Within r²SCAN, La5O12Ti2 (C2/m) is found to have a net moment of 0.05 μB per atom.

Within r²SCAN, Gd2O4Sr (Fd-3m) is found to have a net moment of 0.00 μB per atom.

Bi4Cu3O14V2 (P-1) was studied in r²SCAN, where its net moment equals 0.00 μB per atom.

Within r²SCAN, HfNbO4 (I41md) is found to have a net moment of 0.00 μB per atom.

Within r²SCAN, CKO5Pu (P63/mmc) is found to have a net moment of 0.00 μB per atom.

hematite (ferric oxide) was studied in r2SCAN+U, where its net moment equals 0.00 μB per atom. In the lab, it shows a saturation moment per atom of 0.002 μB (α (hematite), in a saturating field, along perpendicular to [111], weak ferromagnetic moment of canted antiferromagnet).

BaF2MnO4P (P21/c) was studied in r2SCAN+U, where its net moment equals 0.00 μB per atom.

Ga2V3O8 (C2/c) was studied in r2SCAN+U, where its net moment equals 0.08 μB per atom.

Within r²SCAN, Mn2Co21B6 (Fm-3m) is found to have a net moment of 1.25 μB per atom.

perovskite sodium manganese trifluoride was studied in r2SCAN+U, where its net moment equals 0.00 μB per atom.

Na3Cu2SbO6 (C2/m) was studied in r²SCAN, where its net moment equals 0.00 μB per atom.

Within r2SCAN+U, BaF6MgNi (P-31c) is found to have a net moment of 0.22 μB per atom.

Cl8Ga2Mn (Pc) was studied in r2SCAN+U+rVV10, where its net moment equals 0.45 μB per atom.

FeO6RhTe (P42nm) was studied in r2SCAN+U, where its net moment equals 0.00 μB per atom.

Within r2SCAN+U, O7SrV3 (Pnma) is found to have a net moment of 0.00 μB per atom.

Within r2SCAN+U, O7Sc2V2 (Fd-3m) is found to have a net moment of 0.18 μB per atom.